{"formula": "O atom in an interstitial position near the boundary between monoclinic HfO₂(001) and amorphous SiO₂", "case": "0.3 Å into the monoclinic HfO2 from interface 2, bonded to 2 Si at charge +2, bonded to 2 Si at charge -2", "xc": "HSE06", "remark": "one site in one model; a metastable level; the defect moves or rebonds away from this site; this method missed its lab check; includes rebonding", "vertical level above valence band of monoclinic HfO2 (charge -1 to 0) [eV]": 0.33, "relaxation energy after the vertical transition (charge -1 to 0) [eV]": 2.46, "mass-weighted displacement ΔQ between the charge states (0/-1) [amu^½ Å]": 5.1}